Co-Ni compound Co₁₄Ni in P4₂/mnm, no. 136, selenium in an interstitial position (Seᵢ) / r2SCAN / V(host + one Se atom) − V(host): 21.9 Å³ / Se-induced change in net cell magnetic moment (one atom added): 0.07 μ_B
Cu2CdSiSe4 in Pmn21 / r2SCAN+rVV10 / mass per unit volume: 5.48 g/cm^3 / energy above the convex hull of competing phases: -1 meV/atom / cohesive energy (E_coh): 3.61 eV atom⁻¹
zirconium nitride (Zr₆N₅) in C2/m, no. 12, (131) facet / the study of adsorption in HSE06 (starting from r2SCAN's structures) / energy of oxygen adsorption with the Heyd–Scuseria–Ernzerhof (HSE06) functional: -2.477 eV
barium niobium tungsten oxide (Ba₄Nb₂WO₁₂) in R3m, no. 160 / r2SCAN+rVV10 / net spin moment: 0.00 μB/atom
Ru-In compound RuIn₂ in P4/mmm, no. 123, (100) facet / r2SCAN / DFT-r2SCAN adsorption energy of atomic fluorine: -0.659 eV
Be₁₅Sn₁₆CP₃₂(211) in P4̄, no. 81 / r2SCAN / surface energy per unit area: 0.87 J m⁻²
BeGeAs₂ in I4̄2d, no. 122 / HSE06+D3 / theoretical direct band gap: 1.60 eV / theoretical band gap with SOC: 1.10 eV / mass per unit volume: 5.08 g/cm^3 / energy above the convex hull of competing phases: -64 meV/atom
Mo₂Te₃Se in P6̄m2, no. 187, neutral molybdenum vacancy (VMo), molybdenum-rich environment / r2SCAN+rVV10 / ΔE_f: 3.85 eV